calcium sulfite (Pnma, No. 62) by MACE-MPA-0 (machine-learned potential) => bulk modulus 62 GPa
O4TaTi (P21/c, No. 14) by SevenNet-0 (machine-learned potential) => bulk modulus 197 GPa
Ni3PdSi4 (Pm, No. 6) by MACE-MPA-0 (machine-learned potential) => bulk modulus 159 GPa
Al3Cd2GaS8 (C2, No. 5) by SevenNet-0 (machine-learned potential) => bulk modulus 36 GPa
S3SeTeZn5 (Imm2, No. 44) by PBEsol => bulk modulus 66 GPa
HfS4Sn (Pc, No. 7) by MACE-MPA-0 (machine-learned potential) => bulk modulus 77 GPa
ordered Ta0.5Nb0.5P (Pc, No. 7) by PET-OMat-S (machine-learned potential) => bulk modulus 197 GPa
Th2AsPTe2 (P-4m2) by SevenNet-l3i5 (machine-learned potential) => bulk modulus 72 GPa
CSTl2V (P-6m2, No. 187) by PET-OMat-S (machine-learned potential) => bulk modulus 62 GPa
ordered In0.4Al0.6As (R3m, No. 160) by PBEsol => bulk modulus 65 GPa
Al6As3NP2 (P31m, No. 157) by GFN1-xTB (tight binding) => bulk modulus 71 GPa
N2WZr (P-6, No. 174) by PET-OMat-S (machine-learned potential) => bulk modulus 273 GPa
Ag3Cu4Pt (R3m, No. 160) by EAM (force field) => bulk modulus 123 GPa
Al4AsGa2PSb4 (P3m1, No. 156) by PET-OMat-S+D3(BJ) (machine-learned potential) => bulk modulus 58 GPa
Zr3WO8 (P1) by SevenNet-0 (machine-learned potential) => bulk modulus 147 GPa
BaLi4P2 (I41/amd, No. 141) by PBEsol => bulk modulus 30 GPa
Cd2S3Se2TeZn4 (Cm, No. 8) by MACE-MPA-0 (machine-learned potential) => bulk modulus 50 GPa
CoIr (P4/mmm) by PET-OMat-S (machine-learned potential) => bulk modulus 221 GPa
CoGePtSi (Pmc21, No. 26) by PET-OMat-S (machine-learned potential) => bulk modulus 162 GPa
ordered GaAs0.75P0.25 (P-43m, No. 215) by LDA => bulk modulus 77 GPa
NiCuAl (I4mm) by PBE => bulk modulus 148 GPa
ordered GaSb0.75As0.25 (P-43m, No. 215) by PET-OMat-S (machine-learned potential) => bulk modulus 47 GPa
Co3NiSi2 (P21/m, No. 11) by PET-OMat-S (machine-learned potential) => bulk modulus 211 GPa
Al2PN (P-4m2) by PBEsol => bulk modulus 125 GPa
CSi3Sn2 (P321, No. 150) by SevenNet-l3i5 (machine-learned potential) => bulk modulus 64 GPa
ordered Cd0.5Zn0.5Cl2 (C2/m, No. 12) by PET-OMAD-S+D3(BJ) (machine-learned potential) => bulk modulus 28 GPa
ordered Sc0.8Al0.2N (C2/m, No. 12) by PBEsol => bulk modulus 217 GPa
AsLi2PSe4 (P1, No. 1) by PBE => bulk modulus 19 GPa
scandium aluminate (R3c, No. 161) by PBEsol => bulk modulus 189 GPa [observed: ScAlO3 (orthorhombic perovskite, Pnma): bulk modulus = 218 GPa (298 K)]
LiNaNbO6Ta (R3, No. 146) by MACE-MPA-0+D3(BJ) (machine-learned potential) => bulk modulus 116 GPa
AsCa4OSb (I4mm, No. 107) by SevenNet-0+D3(BJ) (machine-learned potential) => bulk modulus 52 GPa
Mg4Na4P3Sb (Cm, No. 8) by MACE-MPA-0 (machine-learned potential) => bulk modulus 26 GPa